Computed values

Task: estimate the r2SCAN result for delafossite EuCuO2(11-20) (d_slab = 3.7 Å).
Answer: maximum site-projected spin moment 6.076 μ_B

Q: What does MACE-MPA-0 (machine-learned potential) give for neutral Zr on the Hf site in Hf2ZrGeO8 in P2/m (24-atom cell, chemical potentials of the pure elements)?
A: The defect formation energy is 0.7 eV.

Task: estimate the LDA result for neutral N at an interstitial site in CuGeAs in F-43m (supercell of 24 atoms).
Answer: greatest distance moved by any host atom 0.483 Å

Q: What does PBE+D3(BJ) give for the (100) surface of ε-Ag3Sn in Pmmn (12.2 Å film)?
A: The work function Φ is 4.4 eV.